{"formula": "Co2RhAl3", "sg": "P4/mmm", "xc": "MACE-MPA-0 (machine-learned potential)", "lowest optical phonon at the zone centre (negative if imaginary) [cm⁻¹]": 125.6}